Computed values

Q: What does DFT-PBE give for Y3Sn (#221)?
A: The formation energy from the elements is -0.41 eV atom⁻¹.

Task: estimate the DFT-r2SCAN result for LiNiFe4O8 (R3m).
Answer: formation energy from the elements -1.59 eV atom⁻¹

Task: estimate the DFT-r2SCAN result for Gd4Co3Al5 (#166).
Answer: formation energy from the elements -0.35 eV atom⁻¹

Task: estimate the r2SCAN+rVV10 result for Zr2Mn4ZnN2 (#107).
Answer: formation energy from the elements -0.85 eV atom⁻¹

Task: estimate the r2SCAN+rVV10 result for RbBF4 (I-42m).
Answer: formation energy from the elements -3.25 eV atom⁻¹
As measured, RbBF4 (Pnma) has a formation enthalpy of -1880 kJ/mol.

Q: What does r2SCAN+rVV10 give for CsGaSnTe4 (#15)?
A: The formation energy from the elements is -0.54 eV atom⁻¹.

Q: What does DFT-r2SCAN give for Y4IrGa12 (#229)?
A: The formation energy from the elements is -0.65 eV atom⁻¹.

Q: What does DFT-r2SCAN give for Mg4Ag3 (#176)?
A: The formation energy from the elements is -0.14 eV atom⁻¹.

Q: What does DFT-r2SCAN give for Ba2FeIrO6 (R-3m)?
A: The formation energy from the elements is -2.06 eV atom⁻¹.

Task: estimate the r2SCAN+rVV10 result for Na2LiAlAs2 (#72).
Answer: formation energy from the elements -0.75 eV atom⁻¹

Q: What does DFT-r2SCAN give for TaNi2Be3 (#191)?
A: The formation energy from the elements is -0.39 eV atom⁻¹.

Q: What does r2SCAN+rVV10 give for Ca2Bi2TeCl5 (#160)?
A: The formation energy from the elements is -1.87 eV atom⁻¹.